Crystal; Symmetry; Functional; Bulk modulus K [GPa]
MnFe2Co3; P4/mmm, no. 123; r2SCAN meta-GGA; 206
lithium niobite; P63/mmc, no. 194; r2SCAN meta-GGA; 169
Zr3V2Si3C; P63/mcm, no. 193; r2SCAN meta-GGA; 151
La3BiO7; Cmcm; r2SCAN meta-GGA; 135
Ag16Cd7Mn2Sn7Te24S6I2; Cm, no. 8; r2SCAN meta-GGA; 41
Ni6Sn2C; Fm-3m, no. 225; DFT (PBEsol); 185
KNaTiGeO5; Cmme; r2SCAN meta-GGA; 87
sodium germanate; P31, no. 144; DFT (PBEsol); 53
Ti3Ge2Si; Pnma, no. 62; r2SCAN meta-GGA; 143
GeSi8C9; P31m, no. 157; r2SCAN+rVV10; 226
Lu2BiSc(BO3)4; P1, no. 1; r2SCAN meta-GGA; 100
Cs3BS3; P21/c, no. 14; r2SCAN meta-GGA; 14
Sr10Mg21Ge15; I4/m, no. 87; DFT-LDA; 48
MnCo2B; Pnma; r2SCAN meta-GGA; 218
delafossite CuInO2; R-3m; r2SCAN+rVV10; 144
Nb9Ir26Zn9; C2/m, no. 12; r2SCAN meta-GGA; 263
Mg2Ga2Se5; P-3m1, no. 164; r2SCAN+rVV10; 40
YIr2O6; P-31m, no. 162; r2SCAN meta-GGA; 165
La3O3(O2)2; C2/m, no. 12; r2SCAN meta-GGA; 58
Ba6Mg20In3; Imm2, no. 44; r2SCAN meta-GGA; 29
ThTaN3; Pnma, no. 62; r2SCAN meta-GGA; 257
HoMoO4Cl; C2/m, no. 12; r2SCAN meta-GGA; 82
LiNiIn2; Fm-3m, no. 225; r2SCAN+rVV10; 89
Y12Ta2WTcO28; P2, no. 3; r2SCAN meta-GGA; 149